Simulation summary

thallium uranium hafnium selenide (Tl$_{2}$U$_{2}$HfSe$_{6}$) (C2/m, no. 12)
functional: r2SCAN+rVV10
number of electrons in occupied 5d states per Hf atom: 2.6
number of electrons in occupied 4p states per Se atom: 4.5
occupied Se 4p band centre relative to the VBM: -3.57 eV

lithium aluminum oxide (Li$_{5}$AlO$_{4}$) (Pmmn, no. 59)
functional: r2SCAN
bulk modulus K: 88 GPa

MgAg$_{4}$Au$_{5}$ intermetallic (P4/mmm, no. 123)
functional: r2SCAN
remark: elastically unstable
D$_{calc}$: 13.6 g/cm³

plutonium ruthenium boride (PuRuB$_{4}$) (Pbam, no. 55)
functional: r2SCAN
size of the spin moment per plutonium atom with spin-orbit interaction included: 4.03 Bohr magnetons

CuSbS (Pnma, no. 62)
functional: r2SCAN
average atomic basin volume of copper from Bader analysis: 14.9 Å³
average atomic basin volume of antimony from Bader analysis: 28.4 Å³
average atomic basin volume of sulfur from Bader analysis: 24.1 Å³

VS4At (P-1)
functional: r2SCAN+rVV10
magnetization M: 0.00 μ_B/atom

sodium silver nickel chloride (Na$_{2}$Ag$_{2}$NiCl$_{6}$) (C2/m, no. 12)
functional: r2SCAN+U+rVV10
density-of-states mass of conduction electrons: 18 m_e
effective density of states for electrons at T = 300 K: 1.8e+21 cm^-3
energy separation to the next conduction band of the same spin: 0.09 eV
m$_{h}$: 3.5 m_e
m$_{h}$* (DOS): 6.2 m_e
300 K effective density of valence-band states N$_{V}$: 3.9e+20 cm^-3

Sc$_{2}$MgPd$_{4}$Ga intermetallic (R$\bar{3}$m, no. 166)
functional: r2SCAN
bulk modulus K: 125 GPa

lithium barium yttrium sulfide (LiBaYS$_{3}$) (Cmcm, no. 63)
functional: r2SCAN
VB1–VB2 splitting: 0.00 eV

Na3VOS3 (Cmc21)
functional: r2SCAN
bulk modulus divided by modulus of rigidity: 2.13
longitudinal acoustic velocity: 4.63 km s⁻¹
shear wave velocity: 2.49 km s⁻¹
mean sound speed: 2.78 km s⁻¹
Debye temperature T$_{D}$: 299 K
minimum phonon thermal conductivity: 0.70 W/m-K

SrIr2GeSi (I4mm)
functional: r2SCAN
absorption cross section per particle volume (C$_{abs}$/V) for a small sphere immersed in water, 400 to 700 nm: 16 μm²/μm³
absorption cross section per particle volume (C$_{abs}$/V) for a small sphere immersed in water, 700 to 1350 nm: 6.7 μm²/μm³

Sr2FeHfO6 (C2/m)
functional: HSE06
computed E$_{g}$^dir: 0.98 eV

Li2Mn2(SO4)3 (C2/c)
functional: r2SCAN+U
cell volume per atom: 12.1 A^3/atom

C$_{18}$H$_{16}$CoN$_{14}$O$_{2}$ (P$\bar{1}$, no. 2)
functional: r2SCAN+rVV10
fully spin-polarised energy range at the top of the valence band: 0.34 eV
energy separation between the spin-up and spin-down conduction band minima: 0.44 eV

SrRuZnGa$_{2}$ intermetallic (P4/mmm, no. 123)
functional: r2SCAN
spectral width of the hyperbolic regime: 0.00 eV
mean imaginary part of the interband dielectric function from 800 to 2500 nm: 2.1

TiPdCu$_{4}$ intermetallic (F$\bar{4}$3m, no. 216)
functional: r2SCAN
elastic modulus c$_{11}$: 270 GPa
elastic modulus c$_{12}$: 123 GPa
elastic modulus c$_{44}$: 68.9 GPa